Computed values

monoclinic Ga2Al2P3As (Cm)
functional: r2SCAN meta-GGA
V/N: 21.0 Å³ per atom

orthorhombic Hf2TiC3 (Cmmm), (010) slab, slab thickness = 6.8 Å
functional: r2SCAN+rVV10
remark: doubtful: it includes the strain energy of another functional's geometry
surface energy per unit area: 2.16 J/m2

trigonal Nb2W2S5Se3 (P3m1)
functional: PBE+D3(BJ)
lattice constant a: 3.270 Å
lattice parameter c: 24.55 Å

hexagonal ordered Ta0.25Nb0.75C (P-6m2), antimony-for-niobium substitution (SbNb) (site 2 of 2), on 1 of 12 sublattice sites
functional: DFT (PBEsol)
DOS within ~0.4 eV of EF: 0.347 states/eV per atom

orthorhombic TiPdSi2 (Pmn21)
functional: PET-MAD-S 1.6 (machine-learned potential)
enthalpy of formation: -0.51 eV/atom

zinc-blende SiGe (F-43m), (110) surface, 5.9 Å film, hydrogen-capped
functional: HSE06@PBE
VBM depth below vacuum: 5.04 eV

Sc2Ti2O7 (C2/m)
functional: DFT (PBEsol)
enthalpy of formation: -3.38 eV/atom

inverse spinel magnesium gallium oxide (Imma)
functional: r2SCAN meta-GGA
theoretical max. energy gap near EF: 3.376 eV
theoretical energy of the lowest unoccupied state relative to the highest occupied state: 3.376 eV

rhombohedral CdHgSSe (R3m), (11-20) slab, slab thickness = 8.6 Å
functional: r2SCAN meta-GGA
surface energy per unit area: 0.28 J/m2

L10 iron platinum (P4/mmm), (110) slab, slab thickness = 9.5 Å
functional: SevenNet-0 (machine-learned potential)
surface energy per unit area: 1.46 J/m2

hexagonal lithium iodate, (10-10) slab, slab thickness = 14.0 Å
functional: DFT (PBEsol)
mean nearest-neighbor separation: 1.873 Å
slab thickness between the outermost nuclei: 14.27 Å
shortest interatomic distance d_min: 1.805 Å

tetragonal Ni4CuAl5 (P4/m)
functional: DFT (PBEsol)
DOS within ~0.4 eV of EF: 0.364 states/eV per atom